Calculated properties

[r2SCAN meta-GGA] CdTe, F at the Te position paired with a vacancy on the Cd sublattice, in the q = -1 charge state (remark: such values missed their lab check, which had only other elements): initial-state Cd 3d binding-energy shift from the perfect crystal (mean over 2 atoms 2.9 Å from the defect's centre) = -0.40 eV, initial-state Te 3d binding-energy shift from the perfect crystal (one atom 3.7 Å from the defect's centre) = -0.75 eV, initial-state Te 3d binding-energy shift from the perfect crystal (mean over 2 atoms 3.9 Å from the defect's centre) = -0.73 eV, initial-state Cd 3d binding-energy shift from the perfect crystal (one atom 3.9 Å from the defect's centre) = 0.20 eV, initial-state Te 3d binding-energy shift from the perfect crystal (mean over 2 atoms 4.5 Å from the defect's centre, the lower in value of 2 sorts there) = -0.26 eV, initial-state Te 3d binding-energy shift from the perfect crystal (mean over 2 atoms 4.5 Å from the defect's centre, the higher in value of 2 sorts there) = -0.18 eV